Formula	Symmetry	System	Method	Remark	Result
intermetallic Pd$_7$Au	Fm$\bar{3}$m, cubic	nickel dopant on a palladium site (NiPd) (next to 2 Au and 10 Pd), sublattice concentration 1/28	HSEsol	-	electronic DOS in a window of about ±0.4 eV centered on the Fermi energy 0.599 states/eV per atom; spin polarisation in the vicinity of the Fermi level -68.70 %; largest on-site spin moment 1.452 μB
zirconium titanium sulfide (Zr$_3$Ti$_2$S$_{10}$)	P$\bar{1}$, triclinic	bromine dopant on a sulfur site (BrS) (site 2 of 5), sublattice concentration 1/20	rVV10	doubtful	M$_{tot}$ per cell 0.422 μB; largest on-site spin moment 0.095 μB
zirconium titanate(001) surface	P2$_1$, monoclinic	5.1 Å thick	HSE	-	ionization potential (IP) 5.54 eV
TiNb4TaC6	P1	neutral C vacancy (next to 4 Nb and 2 Ti), 36-atom cell	HSE	-	electronic DOS in a window of about ±0.4 eV centered on the Fermi energy 0.269 states/eV per atom
intermetallic RuSn$_3$Pb$_5$	Amm2, orthorhombic	-	LDA	doubtful: it includes the strain energy of another functional's geometry	enthalpy of formation 0.06 eV atom⁻¹
hafnium tin selenide (Hf$_3$SnSe$_8$)	P2/m, monoclinic	neutral tin-on-selenium antisite (SnSe) (site 2 of 3), 24 atoms/cell	N12	-	calculated max. energy gap near E$_F$ 0.419 eV; calculated E$_{LUMO}$ − E$_{HOMO}$ 0.419 eV
calcium lanthanum gallium sulfide (CaLaGaS$_4$)	P2$_1$/m, monoclinic	-	r²SCAN	-	enthalpy of formation -1.85 eV atom⁻¹
Mn5B2Ge	I4/mcm	-	r²SCAN	-	average volume per atom 10.7 Å^3/atom
Sn2SSeTe2	C2/m	neutral S-on-Sn antisite (next to 2 Se and 4 Te), 36-atom cell	r²SCAN	-	avg. 1NN radial relaxation around the defect (+ outward, − inward) -0.121 Å; maximum displacement of a host atom from its unrelaxed position 0.190 Å
Cu2 In2 S6 Si1	Cc, monoclinic	-	LDA	-	calculated max. energy gap near E$_F$ 0.330 eV; calculated E$_{LUMO}$ − E$_{HOMO}$ 0.330 eV
strontium metatantalate	-	(010) film, slab thickness of about 8 Å, indexed in the ordered cell, Ta atoms nearest the surface replaced with Sb	optPBE-vdW	-	ionization potential (IP) 6.80 eV
intermetallic MoNiCu	P$\bar{6}$m2, hexagonal	neutral molybdenum-on-nickel antisite (MoNi), 36 atoms/cell	r²SCAN	-	electronic DOS in a window of about ±0.4 eV centered on the Fermi energy 0.533 states/eV per atom
cesium thallium titanium chloride (Cs$_2$TlTiCl$_6$)	Fm$\bar{3}$m, cubic	platinum dopant on a titanium site (PtTi), sublattice concentration 1/4	r²SCAN-L	doubtful: the cell's symmetry or starting geometry may have kept it from a lower structure	M$_{tot}$ per cell 4 μB; largest on-site spin moment 0.798 μB
Ga2 Li2 Se1 Te3	C2, monoclinic	-	TASK	-	hole eff. mass (directional harmonic avg.) 0.451 m_0
Ge2 N8 Si3 Sn1	R$\bar{3}$m, rhombohedral	-	LDA	-	calculated max. energy gap near E$_F$ 2.025 eV; calculated E$_{LUMO}$ − E$_{HOMO}$ 2.025 eV
Ag2O3	Fdd2	(110) surface, 12.1 Å film	r²SCAN	-	calculated direct gap E$_g$,dir 0.236 eV